First-principles data

Q: What does DFT (r2SCAN) give for polar o-ZrO2 co-doped with cation-site Nb (3.12%) and anion-site N (1.56%) (no applied stress, Zr31NbO63N quasirandom supercell (one configuration), homogeneous reversal via polar-spacer layer interchange) (remark: not checked against measurements; another path to the same state is lower)?
A: The switching barrier is 73.2 meV per formula unit.

Q: What does DFT (PBEsol) give for wurtzite AlN with 16.7% Ca and 16.7% Zr on the cation sublattice (zero external stress, single Al32Ca8Zr8N48 SQS cell, concerted ferroelectric switching via layered hexagonal geometry) (remark: not checked against measurements)?
A: The switching barrier is 124.5 meV per formula unit, the energy of the reversed state relative to the start, with the dopants left in place is -15.4 meV per formula unit and the spontaneous polarization (half the charge switched along c) is 109.7 μC/cm².

Q: What does DFT (PBEsol) give for ferroelectric orthorhombic (Pca2_1) ZrO2 with 1.56% uncompensated oxygen vacancies (per O site) (zero stress, Zr32O63 supercell, lowest-energy unconstrained polarization switching path found for 32 formula units) (remark: not checked against measurements; a path that begins at a vacancy wasn't tried)?
A: The switching barrier is 40.0 meV per formula unit.

Q: What does HSE06 on r2SCAN+rVV10 geometries give for polar o-HfO2 with 18.8% of the cations replaced by Lu and 4.69% of the O sites left vacant as compensation (no applied stress, Hf26Lu6O61 quasirandom supercell (one configuration), homogeneous reversal via polar-spacer layer interchange) (remark: not checked against measurements; the polar phase is strongly distorted; a more distorted form of the stress-free polar phase is lower)?
A: The switching barrier is 65.5 meV per formula unit.